Calculated properties

At the PBEsol level, WZnAl₂ (I4̄m2, No. 119) shows a V/N of 14.4 Å3/atom.

At the mBEEF level, the neutral phosphorus vacancy (V(P)) (site 2 of 3) in In₇NP₆ (Imm2, No. 44) (28-atom cell, from the pure elements) (remark: doubtful: it includes the strain energy of another functional's geometry) shows an energy of formation of 2.48 eV.